First-principles data

r²SCAN run on WFePt4 (P4/mmm) finished: bare plasma frequency ω_pl = 6.00 eV, v_F,rms = 5.97 ×10⁵ m/s, ρ_0 × λ = 8.82 ×10⁻¹⁶ Ω m², smallest principal plasma frequency = 2.35 eV, largest intraband plasma frequency = 7.16 eV, ρλ along the most favorable axis = 6.25 ×10⁻¹⁶ Ω m²
r²SCAN run on Mg₂CuGe (P2₁/m) finished: bare plasma frequency ω_pl = 5.06 eV, v_F,rms = 7.60 ×10⁵ m/s, ρ_0 × λ = 15.9 ×10⁻¹⁶ Ω m², smallest principal plasma frequency = 3.43 eV, largest intraband plasma frequency = 5.80 eV, ρλ along the most favorable axis = 12.9 ×10⁻¹⁶ Ω m²
r²SCAN run on TiNbPdAl (P4mm) finished: bare plasma frequency ω_pl = 3.26 eV, v_F,rms = 4.15 ×10⁵ m/s, ρ_0 × λ = 21.2 ×10⁻¹⁶ Ω m², smallest principal plasma frequency = 3.01 eV, largest intraband plasma frequency = 3.71 eV, ρλ along the most favorable axis = 19.1 ×10⁻¹⁶ Ω m²
r²SCAN run on La₂Zn (Pnma) finished: bare plasma frequency ω_pl = 1.70 eV, v_F,rms = 2.30 ×10⁵ m/s, ρ_0 × λ = 42.2 ×10⁻¹⁶ Ω m², smallest principal plasma frequency = 1.63 eV, largest intraband plasma frequency = 1.79 eV, ρλ along the most favorable axis = 39.2 ×10⁻¹⁶ Ω m²